When an In atom (neighbours O at 2.08, 2.10, 2.13, 2.23 and 2.27 Å; nearest metal Ga at 3.04 Å; 2.17 Å from the defect) at an O vacancy (charge +1; the missing O was bonded to 3 In and 1 Zn; nearest metals Zn at 1.8 Å, In at 2.2 Å, In at 2.4 Å, In at 2.5 Å and Zn at 3.0 Å) in am-InGaZnO$_{4}$ is calculated with HSE06 on r²SCAN geometries (remark: a learned potential made the glass; this form is never the stable one in HSE06), the spin-up minus spin-down s-electron count in the atomic PAW sphere is 0.028 electrons, the p-orbital spin population in the atom's PAW sphere is 0.031 electrons and the d component of the site-projected spin magnetisation (PAW sphere) is 0.015 electrons.